Simulation summary

the reaction CH2C(O)CHC(CH2)O* → CH2C(O)CHC(CH)O* + H* on Ru(0001) precovered with 3.9 O per nm², 1.02 nm² cell
functional: rev-vdW-DF2
remark: this method missed its lab check on clean surfaces' barriers; the layer rearranges into a higher form than its reference, and a lower one may exist
activation barrier from the adsorbed reactant: 1.33 eV
reverse activation barrier from the separately adsorbed products: 0.28 eV
energy of the transition state less that on the clean surface, both relative to the gas: 0.80 eV